Computed values

intermetallic BaHfIrAl in F-43m by r2SCAN (remark: without LO-TO splitting) -> highest Γ-point phonon frequency 235 1/cm
zinc cadmium selenide Zn<sub>3</sub>CdSe<sub>4</sub> in Amm2 by SevenNet-l3i5 (machine-learned potential) -> volume per atom 26.5 Å3/atom